r²SCAN gives HfMo6Ta5 (Immm, orthorhombic) a free-carrier plasma frequency of 6.93 eV, a v_F,rms of 5.97 ×10⁵ m/s, a λ × ρ_0 of 6.96 ×10⁻¹⁶ Ω m², a minimum plasma energy ħω_p of 6.43 eV, an ω_p,max of 7.66 eV and a ρλ product along the best axis of 5.91 ×10⁻¹⁶ Ω m².